Task: estimate the PBEsol result for V_Ni⁰ (next to 12 Ni) in FeNi₇ (space group I4/mmm) (periodic cell with 32 atoms).
Answer: DOS near EF (about ±0.4 eV) 1.149 states/eV per atom, total spin moment ms of the cell 28.18 μ_B and max. atomic spin moment ms 2.829 μ_B